When a recoiling O atom in Al2O3 (corundum structure, bonded to 4 Al, 190-atom cell at 0 K, kicked about 3° off the line of one of its bonds, towards that neighbour, 3° from pointing at a bonded neighbour, 120° from the c axis, on a line that passes 0.1 Å from the Al atom 1.9 Å ahead) is calculated with r²SCAN molecular dynamics, the peak displacement of the struck atom (11.9 eV recoil) is 0.67 Å, the peak displacement of the struck atom (20.6 eV recoil) is 0.81 Å, the peak displacement of the struck atom (24.8 eV recoil) is 0.87 Å, the peak displacement of the struck atom (29.7 eV recoil) is 0.95 Å, the peak displacement of the struck atom (35.7 eV recoil) is 1.03 Å and the peak displacement of the struck atom (39.1 eV recoil) is 1.07 Å.
We ran r²SCAN molecular dynamics on a primary Mg recoil in magnesia [Fm-3m, cubic] (PKA coordinated by 6 O, 184-atom supercell, 0 K, recoil direction [0.39 -0.47 -1], 32° from the direction to a bonded neighbor, impact parameter 1.1 Å with the O atom 1.8 Å ahead) and found that its peak displacement of the struck atom (35.7 eV recoil) is 2.45 Å, its peak displacement of the struck atom (42.8 eV recoil) is 2.69 Å, its peak displacement of the struck atom (51.4 eV recoil) is 3.22 Å, its peak displacement of the struck atom (56.3 eV recoil) is 3.51 Å and its peak displacement of the struck atom (61.6 eV recoil) is 4.54 Å.